{"compound": "Nb2C (niobium carbide)", "space_group": "P-3m1, No. 164", "method": "PBEsol", "bulk modulus [GPa]": 235}
{"compound": "PbSi5Ge6", "space_group": "P3m1", "method": "PET-OMat-S (machine-learned potential)", "bulk modulus [GPa]": 62}
{"compound": "TaNbN2 (tantalum niobium nitride)", "space_group": "P3m1, No. 156", "method": "MACE-MPA-0 (machine-learned potential)", "bulk modulus [GPa]": 227}
{"compound": "Hg4SnSe5 (mercury tin selenide)", "space_group": "I4/mmm, No. 139", "method": "PET-OMat-S (machine-learned potential)", "bulk modulus [GPa]": 51}
{"compound": "N2 Si1 Zn1", "space_group": "R3m, No. 160", "method": "PET-OMAD-S+D3(BJ) (machine-learned potential)", "bulk modulus [GPa]": 191}
{"compound": "WMoN2 (tungsten molybdenum nitride)", "space_group": "Pmm2, No. 25", "method": "PBEsol", "bulk modulus [GPa]": 388}
{"compound": "As1 Br2 Rb1 Sn2", "space_group": "P-6m2, No. 187", "method": "r²SCAN", "bulk modulus [GPa]": 30}
{"compound": "LaBiAl2O6 (lanthanum bismuth aluminum oxide)", "space_group": "P4/mmm, No. 123", "method": "LDA", "bulk modulus [GPa]": 220}
{"compound": "Mo3 Nb1 S6 Se2", "space_group": "Pm, No. 6", "method": "GFN1-xTB (tight binding)", "remark": "doubtful: it relaxed to a cell whose proportions differ from the given one's by over 8%", "bulk modulus [GPa]": 52}
{"compound": "Mg3ZnO4 (magnesium zinc oxide)", "space_group": "Pm-3m, No. 221", "method": "PBEsol", "bulk modulus [GPa]": 166}
{"compound": "Hf3Ta2Al3", "space_group": "P63/mcm", "method": "MACE-MPA-0 (machine-learned potential)", "bulk modulus [GPa]": 138}
{"compound": "HfSiO4", "space_group": "P2", "method": "SevenNet-l3i5+D3(BJ) (machine-learned potential)", "bulk modulus [GPa]": 35}